Task: estimate the r2SCAN result for Li$_{3}$CuO$_{2}$ in P4$_{2}$/mcm, No. 132.
Answer: shear modulus 52 GPa and Young's modulus 130 GPa

Q: What does r²SCAN+rVV10 give for Sr$_{7}$Zn$_{5}$Si$_{5}$ in P$\bar{6}$m2, No. 187?
A: The shear modulus is 26 GPa and the Young's modulus is 65 GPa.

Task: estimate the r2SCAN result for ErPt in Cmcm.
Answer: shear modulus 37 GPa and Young's modulus 100 GPa

Task: estimate the r2SCAN result for RbNa$_{3}$Lu$_{4}$Hf$_{2}$O$_{12}$ in C2/m, No. 12.
Answer: shear modulus 33 GPa and Young's modulus 84 GPa

Task: estimate the r2SCAN result for ZnCo2S4 in Fd-3m.
Answer: shear modulus 63 GPa and Young's modulus 160 GPa

Q: What does r2SCAN give for NaAg$_{3}$Bi$_{3}$AuCr$_{16}$O$_{56}$ in I4, No. 79?
A: The shear modulus is 14 GPa and the Young's modulus is 36 GPa.

Task: estimate the r²SCAN+rVV10 result for NaTi$_{5}$O$_{4}$ in R3m, No. 160.
Answer: shear modulus 120 GPa and Young's modulus 292 GPa

Task: estimate the r²SCAN+rVV10 result for Li2Sr4BiAsTe2 in Pmmn.
Answer: shear modulus 27 GPa and Young's modulus 65 GPa

Task: estimate the r²SCAN+rVV10 result for Ta$_{3}$Ir$_{4}$Al$_{2}$Sb$_{3}$ in P$\bar{4}$3m, No. 215.
Answer: shear modulus 76 GPa and Young's modulus 202 GPa

Task: estimate the r2SCAN result for LuInZr$_{2}$N$_{2}$ in P6$_{3}$/mmc, No. 194.
Answer: shear modulus 104 GPa and Young's modulus 255 GPa

Task: estimate the r2SCAN result for Y$_{3}$AuO$_{6}$ in C2/m, No. 12.
Answer: shear modulus 60 GPa and Young's modulus 159 GPa

Task: estimate the PBEsol result for Ni3Sn-type lanthanum trialuminide.
Answer: shear modulus 41 GPa and Young's modulus 102 GPa

Q: What does r²SCAN+U give for LiBa$_{8}$Mg$_{2}$MnMo$_{4}$O$_{24}$ in I4/mmm, No. 139?
A: The shear modulus is 65 GPa and the Young's modulus is 166 GPa.

Task: estimate the r2SCAN result for K3SrCaY3Mn4O16 in #11.
Answer: shear modulus 64 GPa and Young's modulus 163 GPa

Task: estimate the r²SCAN+D4 result for ikunolite (Bi$_{4}$S$_{3}$).
Answer: shear modulus 15 GPa and Young's modulus 38 GPa

Task: estimate the r2SCAN result for Na$_{2}$BaCuGaSi$_{3}$ in Pmn2$_{1}$, No. 31.
Answer: shear modulus 19 GPa and Young's modulus 50 GPa

Q: What does r²SCAN+rVV10 give for Zn3BePoTe3 in R3m?
A: The shear modulus is 26 GPa and the Young's modulus is 67 GPa.

Q: What does r2SCAN give for MgAs$_{2}$O$_{6}$ in C2/c, No. 15?
A: The shear modulus is 44 GPa and the Young's modulus is 109 GPa.

Q: What does r²SCAN+rVV10 give for BaSr$_{4}$Te$_{5}$ in I4/mmm, No. 139?
A: The shear modulus is 22 GPa and the Young's modulus is 55 GPa.

Q: What does r2SCAN give for FePd$_{12}$Pt$_{3}$ in Im$\bar{3}$m, No. 229?
A: The shear modulus is 62 GPa and the Young's modulus is 169 GPa.

Task: estimate the r2SCAN result for Fe$_{23}$B$_{6}$ in Cmmm, No. 65.
Answer: shear modulus 98 GPa and Young's modulus 251 GPa

Q: What does PBEsol give for La$_{2}$NiZn$_{2}$ in Cmcm, No. 63?
A: The shear modulus is 12 GPa and the Young's modulus is 35 GPa.

Q: What does r²SCAN+rVV10 give for CuGa$_{3}$Se$_{5}$ in C222, No. 21?
A: The shear modulus is 26 GPa and the Young's modulus is 67 GPa.

Q: What does r2SCAN give for La$_{3}$Hf$_{4}$N$_{8}$ in R$\bar{3}$m, No. 166?
A: The shear modulus is 116 GPa and the Young's modulus is 288 GPa.

Task: estimate the r2SCAN result for Mn4N3 in Cmmm.
Answer: shear modulus 103 GPa and Young's modulus 246 GPa

Q: What does r²SCAN+rVV10 give for barium disilicide (BaSi$_{2}$) in Fd$\bar{3}$m, No. 227?
A: The shear modulus is 21 GPa and the Young's modulus is 54 GPa.

Q: What does r2SCAN give for LaMo$_{2}$Si$_{2}$C in P4/mmm, No. 123?
A: The shear modulus is 109 GPa and the Young's modulus is 270 GPa.

Q: What does r²SCAN+U give for CsCu$_{3}$Co$_{4}$Ge$_{2}$O$_{12}$ in P321, No. 150?
A: The shear modulus is 43 GPa and the Young's modulus is 112 GPa.

Q: What does r²SCAN+U+rVV10 give for Ti$_{4}$Ge$_{7}$MoF$_{32}$ in P1, No. 1?
A: The shear modulus is 11 GPa and the Young's modulus is 28 GPa.

Task: estimate the r²SCAN+D4 result for Bi$_{7}$Te$_{5}$ in P$\bar{3}$m1, No. 164.
Answer: shear modulus 12 GPa and Young's modulus 33 GPa

Task: estimate the r²SCAN+U result for Ba4Mn3Ga(P2O7)4 in P1.
Answer: shear modulus 29 GPa and Young's modulus 74 GPa

Q: What does r2SCAN give for Ca3MnN3 in R-3c?
A: The shear modulus is 50 GPa and the Young's modulus is 125 GPa.